formula  symmetry  case  theory  remark  result
NbS  P4/nmm  -  LAK  doubtful: it relaxed to a cell whose proportions differ from the given one's by over 8%  N(E) within ~0.2 eV of E<sub>F</sub> 0.719 states/eV per atom; mean Fermi velocity ⟨v<sub>F</sub>⟩ 4.226 10⁵ m/s
CoFe<sub>5</sub>MnNi  Immm  -  DFT (PBEsol)  -  N(E) within ~0.2 eV of E<sub>F</sub> 1.160 states/eV per atom; electron spin polarization in an energy window around E<sub>F</sub> -5.09 %; largest atomic spin magnetic moment 2.414 μB
Nb<sub>4</sub>P<sub>5</sub>  I4/m  -  r2SCAN meta-GGA  -  N(E) within ~0.2 eV of E<sub>F</sub> 0.516 states/eV per atom
L12 Pd<sub>3</sub>Ti  Pm-3m  under uniaxial strain of -3.6% in the [111] direction, other dimensions fixed  DFT-LDA  -  N(E) within ~0.2 eV of E<sub>F</sub> 0.506 states/eV per atom; mean Fermi velocity ⟨v<sub>F</sub>⟩ 2.297 10⁵ m/s; energy relative to the unstrained structure 25.88 meV atom⁻¹; σ (uniaxial, tension positive) -17.06 GPa